Calculated properties

With r²SCAN with HSE06 band edges, we obtain for the Sr/Ge(111) contact an electron Schottky barrier of 0.65 eV and a hole Schottky barrier of 0.00 eV.
With r²SCAN+rVV10 with HSE06 band edges, we obtain for HfC(100) on Sr3P4(110) (remark: this method failed a lab check: a barrier's change between two metals on one substrate) an electron Schottky barrier of 0.87 eV and a hole Schottky barrier of 0.63 eV.